Calculated properties

When chalcopyrite ZnSiAs2 in I-42d is calculated with PET-OMAD-S (machine-learned potential), the cell volume per atom is 21.4 Å^3/atom.